Crystal & System & Functional & Remark & Result \\
\hline
reaction Ru(Me-amd)2(CO)2* → Ru(Me-amd)(CO)2* + Me-amd* on Ru(0001) & Me-amd: N,N'-dimethylacetamidinate & r2SCAN+rVV10//rev-vdW-DF2 & the same calculation in rev-vdW-DF2 missed its lab check; DFT didn't follow the whole path & activation barrier from the adsorbed reactant 0.18 eV; energy of the transition state relative to the gas-phase reactant -4.12 eV \\
bond scission of adsorbed BHF that gives BH* and F* on molybdenum (110) & - & r2SCAN+rVV10//rev-vdW-DF2 & the same calculation in rev-vdW-DF2 missed its lab check & activation barrier from the adsorbed reactant 1.16 eV \\
NH3* → NH2* + H* on Ir(111) precovered with 7.8 F/nm² & cell cross-section 1.03 nm^2 & r2SCAN+rVV10//rev-vdW-DF2 & the same calculation in rev-vdW-DF2 missed its lab check on clean surfaces' barriers & activation barrier from the adsorbed reactant 2.28 eV; reverse activation barrier from the separately adsorbed products 1.04 eV; energy of the transition state less that on the clean surface, both relative to the gas -0.66 eV \\